Be1 O2 Zn1 [P3m1], neutral O vacancy (VO) (next to 3 Be and 1 Zn), relative to the pure elements, supercell of 36 atoms / DFT-PBE / defect formation enthalpy ΔH_f 5.0 eV
B2 CoFe, Ga incorporated on the Fe sublattice (GaFe), on 1 of 16 sublattice sites / DFT-PBEsol / average DOS within approximately ±0.4 eV of the Fermi level 0.681 states/eV per atom / spin polarization near the Fermi level -49.35 % / total magnetic moment per cell 67.92 μB / maximum local spin moment 2.752 μB
Ga1 In2 O6 Sc1 [R3] / DFT-PBEsol / stiffness matrix element C33 241.1 GPa / stiffness matrix element C44 67.42 GPa / maximum zone-centre vibrational frequency of the computational cell 616.2 1/cm / ΔH_mix relative to GaIn₃O₆ (R3) and GaSc₃O₆ (R3) 8.627 meV atom⁻¹ / Poisson's ratio (Hill) 0.325 / longitudinal sound velocity v_l (polycrystalline) 6.622 km/s
(111)-oriented bcc In surface, film 14.3 angstroms in thickness / DFT-PBEsol / calculated energy gap 0.0 eV; vs lab value: bulk In (phase not stated): band gap = 0 eV (a metal, no gap)
Ge1 Si5 Ta3 [C2] / DFT-PBE / average DOS within approximately ±0.4 eV of the Fermi level 0.297 states/eV per atom
(100)-oriented beta-NaFeO2-type MgSiN₂ surface, film 5.3 angstroms in thickness / DFT-PBE / specific surface energy 1.7 J m⁻²
ordered AlAs₀.₂₅P₀.₇₅ [P4̄3m] / PBEsol+D3 / E_form -0.5 eV atom⁻¹
Mg2 O3 Zn1 [P3̄m1], neutral Mg vacancy (VMg) (site 1 of 3), relative to the pure elements, supercell of 48 atoms / DFT-PBEsol / defect formation enthalpy ΔH_f 8.3 eV
(001)-oriented Na2 S1 surface [Pnma], film 12.5 angstroms in thickness / DFT-PBEsol / mean distance to the closest neighbouring atom 2.714 Å / slab thickness between the outermost nuclei 10.83 Å / closest atom–atom distance 2.643 Å
(100)-oriented ordered Hf₀.₅Zr₀.₅O₂ surface [I4̄m2], film 6.0 angstroms in thickness / DFT-PBEsol / ionization potential (IP) 6.5 eV
As1 Mo1 P1 [Cm], neutral Mo-on-As antisite defect (MoAs) (6-fold site), relative to the pure elements, supercell of 36 atoms / MACE-MPA-0 (machine-learned potential) / defect formation enthalpy ΔH_f 1.7 eV
ordered ZnS₀.₅Se₀.₅ [P3m1] / HSE06@PBE / calculated energy gap 2.6 eV
Br1 Re3 Se2 Te2 [P1̄], two-dimensional crystal, 2-layer stack / DFT-PBE / ionization potential (IP) 5.8 eV
SnGeSi10 [Pm] / RPBE (remark: doubtful: it includes the strain energy of another functional's geometry) / ΔH_mix relative to GeSi₅ (Pm) and SnSi₅ (Pm) 4.495 meV atom⁻¹
ordered In₀.₅Ga₀.₅As [Cm] / DFT-PBE / lattice parameter a 7.310 Å / b lattice parameter 4.224 Å / unit cell dimension c 14.05 Å / mass density 5.199 g cm⁻³ / mean distance to the closest neighbouring atom 2.551 Å / mean bond length at the As site for 4-fold coordination 2.590 Å
H1 K1 S1 [P2₁/m] / DFT-HSE06 / calculated E_g^dir 4.564 eV